Calculated properties

Q: What does r2SCAN with independent particles and HSE06's gap, at long wavelengths give for HgTeO3 (P-1) (gap: HSE06, wavelength: 589, thickness: 500)?
A: The long-wavelength refractive index (IPA) is 2.137 and the IPA birefringence Δn(0) in the static limit is 0.046.

Q: What does r²SCAN give for Ti2CO (I4_1/amd)?
A: The net magnetization is 0.00 μB per atom.

Task: estimate the HSE06 result for Sc3GaO6 (R-3).
Answer: HSE06-calculated position of the strongest infrared absorption line 386 cm⁻¹, IR intensity of the strongest mode (HSE06) 2092 km/mol per formula unit, volume-normalised total infrared band strength at the HSE06 level 82.62 km/mol per Å³, fraction of the total IR intensity in the strongest line (HSE06) 22 % and ω_max(Γ) in HSE06 without LO-TO splitting 699 cm⁻¹

In the lab, PbS (Fm-3m) shows a refractive index of 4 (at 10600 nm, 298 K).
Task: estimate the HSE06, on the structure from r2SCAN+rVV10, of the electrons alone, at long wavelengths result for PbS (lead sulfide) (Pnma).
Answer: birefringence Δn calculated with HSE06 0.376 and refractive index from the HSE06 hybrid functional 3.317

Q: What does r²SCAN give for Ta3O8 (201) (Pmma)?
A: The WF is 7.38 eV.

Q: What does r²SCAN give for CaCe2ThN4 (Cmmm) (remark: the magnetic order is undecided)?
A: The highest magnetic moment on any atom is 0.71 Bohr magnetons, the magnetic polarization J is 0.15 T, the abs((N_↑ − N_↓)/(N_↑ + N_↓)) at E_F is 77 % and the min(E_non-FM) − E_FM is 0.0 meV per magnetic atom.

Q: What does r2SCAN's bands fitted to HSE06's (with spin-orbit coupling) give for SrGeSe2 (P2_1/c) (temperature: 600, bands: hse06, carriers: electrons, doping: 19)?
A: The E_g used (HSE06+SOC) is 1.99 eV.

Q: What does AMSET without the carriers' screening of phonons (r2SCAN's bands fitted to HSE06's, with spin-orbit coupling) give for TiGe2O6 (C2/c)?
A: The p-type carrier mobility at 900 K computed with AMSET is 0.0 cm²/Vs, the AMSET-calculated p-type power factor maximized over carrier concentration at 900 K is 1.6 μW/(cm K²), the Seebeck coefficient calculated with AMSET at 900 K and a hole concentration of 10¹⁹ cm⁻³ is 615 uV/K, the peak p-type ZT at 900 K with an assumed lattice thermal conductivity is 0.14, the μ_h (AMSET, 900 K, second-best axis) is 0.0 cm²/Vs and the hole POP scattering rate at 900 K (undoped crystal) is 981.3 per ps.

Q: What does r²SCAN give for NaCdPO4 (Pnma)?
A: The ΔH_f is -2.21 eV atom⁻¹.

Q: What does r2SCANh give for Y2HgO4 (C2/m) (remark: without LO-TO splitting)?
A: The ω_max(Γ) is 688 cm⁻¹.

Experiment gives Nd2S3 (γ, Th3P4-defect structure, I-43d) a band gap of 2.5 eV.
Task: estimate the HSE06 result for Nd2S3 (Pnma) (remark: 4f levels left out).
Answer: calculated smallest valence-to-conduction band separation at the same k-point 1.32 eV

Task: estimate the r2SCANh result for Sc2In4O9 (P-3c1).
Answer: electronic part of the relative permittivity (ε_el) 4.10, minimum optical phonon frequency at q = 0 78 cm⁻¹ and wavenumber of the highest vibrational mode at the Brillouin zone center with TO–LO splitting 665 cm⁻¹

Task: estimate the r2SCAN+D4 result for Hf2NbTe2 (001) (I4/mmm).
Answer: surface energy σ 0.17 J m⁻²

Q: What does r²SCAN give for Pr2Pt4Al3 (Cmce)?
A: The volumetric mass density is 11.23 g cm⁻³, the decomposition energy (negative if stable) is 35 meV/atom and the total DOS at the Fermi energy is 0.48 per eV per atom.

Q: What does the Bethe-Salpeter equation for an X-ray absorption spectrum (on r2SCAN's bands) give for β-yttrium fluorosulfide (remark: at one of F's 2 sites)?
A: The X-ray absorption cross section at the first maximum of the fluorine K edge from the Bethe–Salpeter equation is 0.78 Mb.

Task: estimate the r²SCAN result for Ca5Cd2 (Ibam).
Answer: width of the spectral range with hyperbolic behavior 0.00 eV, metric chroma (C*) 3, CIE L* 85, CIELAB a* 2, yellowness (b*) 2 and minimum plasma energy over polarizations 2.32 eV

Task: estimate the r2SCAN+rVV10 result for Cs2Sb3Te6 (C2/m).
Answer: current spin polarisation (positive for majority spin) 0.00 %, rms electron velocity at the Fermi level 3.28 10⁵ m/s, lowest intraband plasma frequency over all polarization directions 1.14 eV, bulk resistivity times mean free path, ρ_0λ 55.5 10⁻¹⁶ Ω m², resistivity–mean free path product along the most favorable axis 37.7 10⁻¹⁶ Ω m² and ρ_0λ along the worst transport axis 118.6 10⁻¹⁶ Ω m²

Q: What does B3LYP give for chalcopyrite silver aluminum telluride (remark: without LO-TO splitting)?
A: The ω_max(Γ) is 302 cm⁻¹.

Task: estimate the r2SCAN+rVV10 result for BiHg2I2 (P-1).
Answer: net magnetization 0.00 μB per atom

Q: What does phonons at Γ and the response to a field (r2SCAN) give for ternary skutterudite Ge3Ir2Se3 (R-3)?
A: The ε_static as supplied to AMSET is 19.1 and the effective phonon energy for polar optical scattering is 26 meV.

Task: estimate the AMSET without the carriers' screening of phonons (r2SCAN's bands fitted to HSE06's, with spin-orbit coupling) result for Ca2AsI (R-3m).
Answer: AMSET electron drift mobility at T = 600 K 13 cm²/Vs, n-type PF_max at 600 K calculated with AMSET 9.1 μW/(cm K²), S (AMSET, n_e = 10¹⁹ cm⁻³, T = 600 K) -395 uV/K, peak n-type ZT at 600 K with an assumed lattice thermal conductivity 0.39, AMSET electron mobility along the second-best axis at 600 K 13 cm²/Vs and polar optical phonon scattering rate of electrons in the pure crystal at 600 K 300.2 per ps

Task: estimate the HSE06, with r2SCAN's spin-orbit correction result for RbIn3S5 (P2/m).
Answer: calculated photodiode E_g 2.11 eV

Task: estimate the HSE06 result for TlPr3O6 (Cmc21) (remark: 4f levels left out).
Answer: calculated smallest valence-to-conduction band separation at the same k-point 3.18 eV

Q: What does r2SCANh give for Sr3Sn2O7 (Cmc2_1)?
A: The calculated band-gap energy is 4.11 eV.

Task: estimate the r²SCAN result for PtVO4 (I4_1md) (remark: without scattering by spins).
Answer: lattice contribution to the thermal conductivity along a at 300 K (Boltzmann transport, r2SCAN functional) 19.24 W m⁻¹ K⁻¹, component of the lattice thermal conductivity tensor along b at 300 K (DFT-r2SCAN, BTE) 19.24 W m⁻¹ K⁻¹, κ_ph ∥ c (300 K, BTE, r2SCAN) 30.14 W m⁻¹ K⁻¹, directionally averaged lattice thermal conductivity κ_l at 300 K for a monoisotopic composition (Peierls–Boltzmann equation, r2SCAN) 22.94 W m⁻¹ K⁻¹ and LTC in the direction of easiest heat flow at 300 K from the phonon Boltzmann equation at the r2SCAN level 30.14 W m⁻¹ K⁻¹

Q: What does r²SCAN give for LaYPd4 (F-43m)?
A: The modulus of rigidity is 36 GPa and the Young modulus is 100 GPa.

Task: estimate the r2SCAN+rVV10, harmonic result for Sb4As3 (R-3m).
Answer: r2SCAN minimum phonon frequency ω_min over cell-doubling modes (< 0 if imaginary) 14 cm⁻¹, highest q = 0 phonon frequency from the analytic part of the r2SCAN dynamical matrix 212 cm⁻¹, min. optical phonon freq. at Γ (DFT-r2SCAN, neg. if imag.) 27 cm⁻¹, phonon DOS centroid (r2SCAN) 121 cm⁻¹, zero-point energy E_ZP from r2SCAN phonons 22.5 meV/atom and upper-to-lower edge frequency ratio of the lowest phonon band gap (r2SCAN, 1 if no gap) 1.26

Task: estimate the r²SCAN result for Ti3Ni4Al2 (I4/mmm).
Answer: modulus of rigidity 55 GPa and Young modulus 149 GPa

Task: estimate the optB86b-vdW result for AgCu2SbS4 (I-42m).
Answer: volumetric mass density 4.81 g cm⁻³ and decomposition energy (negative if stable) 39 meV/atom

Q: What does r2SCAN+rVV10 give for MgSn2Sb2 (001) (Cmc2_1) (remark: perhaps lowered by a distortion)?
A: The surface energy σ is 0.42 J m⁻².

Task: estimate the HSE06 result for AgCd2InS4 (Pmn2_1) (temperature: 300).
Answer: largest eigenvalue of the κ_l tensor at 300 K (HSE06 + BTE) 3.60 W m⁻¹ K⁻¹, average isotopically pure lattice thermal conductivity at 300 K (BTE, HSE06) 3.47 W m⁻¹ K⁻¹, four-phonon scattering fraction for heat-carrying phonons at 300 K (BTE, HSE06) 29.7 %, mean free path above which phonons carry half of the heat at 300 K (Boltzmann transport, HSE06) 126.6 nm, lattice thermal conductivity κ_a at 300 K (Boltzmann transport, HSE06 hybrid functional) 3.40 W m⁻¹ K⁻¹ and lattice thermal conductivity along the b axis at 300 K from the Boltzmann transport equation with HSE06 3.34 W m⁻¹ K⁻¹

Task: estimate the r²SCAN result for GeAs4O12 (Pbcn).
Answer: modulus of rigidity 50 GPa and Young modulus 119 GPa